Calculations on SnGe2Si3C2 in Pm with optPBE-vdW yield a R(589 nm) of 41.80 %, a RI at 589 nm of 4.017, a k (589 nm) of 1.562, a RI at 193 nm of 1.125 and a k (193 nm) of 2.645.